First-principles data

compound  space group  functional  result
BaSrPdO3  Imm2  r2SCAN  electron effective mass 0.50 electron masses
GdFeSi  P4/nmm, no. 129  r2SCAN  interband ε2 (3 eV) 12; interband ε2 (5 eV) 7.7
Ta₆Si₅  Ibam, no. 72  r2SCAN  volume 15 Å³ per atom
SrAlH₅  Pbcm, no. 57  r2SCAN  quadrupole coupling size (Al) 9.30 MHz; highest NQR line (Al) 2.77 MHz
epsilon-ZrH2  I4/mmm  r2SCAN  states at the Fermi level per eV per atom of its element (Zr 4d) 0.53; states at the Fermi level per eV per atom of its element (H 1s) 0.002
RuRh₅  Cmmm, no. 65  r2SCAN  volume 14 Å³ per atom
C₁₀H₁₆BrN₂S₄Sb  P-1, no. 2  r2SCAN+rVV10  energy above hull 136 meV/atom; cohesive energy 4.27 eV/atom; density 2.11 g/cm³; formation energy with spin-orbit coupling -0.134 eV/atom
LaNi₄Zn  Cmmm, no. 65  r2SCAN  plasma frequency 4.16 eV; rms Fermi velocity 3.88 ×10⁵ m/s; resistivity times mean free path 11.6 ×10⁻¹⁶ Ω m²; lowest plasma frequency 3.93 eV; highest plasma frequency 4.47 eV; resistivity times mean free path along best axis 10.1 ×10⁻¹⁶ Ω m²
Sc₂HgTl  Fm-3m, no. 225  r2SCAN  electrons per atom (filled shells, Tl 6p) 3.0; band centre from the Fermi level (filled shells, Tl 6p) -2.32 eV
HgAl2Se4  Fd-3m  r2SCAN  field gradient Vzz (Hg) 0.00 ×10²¹ V/m²; field gradient Vzz (Al) -0.44 ×10²¹ V/m²; field gradient's asymmetry (Al) 0.00; quadrupole coupling size (Al) 1.58 MHz; highest NQR line (Al) 0.473 MHz; field gradient Vzz (Se) 7.79 ×10²¹ V/m²
CaLaMg₂Au₄  P4/mmm, no. 123  r2SCAN  interband ε2 (0.5 eV) 76; interband ε2 (0.75 eV) 46; interband ε2 (1 eV) 32; interband ε2 (1.25 eV) 14; interband ε2 (1.5 eV) 9.0; interband ε2 (2 eV) 6.4
Y₄Ru₃Rh  Pmmm, no. 47  r2SCAN  colour CIELAB (L*) 72; colour CIELAB (a*) 1; colour CIELAB (b*) 9; colour CIELAB (C*) 9